{"formula": "rhombohedral Al3InP2Sb2", "sg": "R3m", "xc": "PBEsol+D3(BJ)+SOC", "theoretical band gap [eV]": 0.33}
{"formula": "orthorhombic Cu2LiNaBr4", "sg": "I222", "xc": "r2SCAN", "remark": "doubtful: it relaxed to a cell whose proportions differ from the given one's by over 8%", "electron band mass [m0]": 0.62}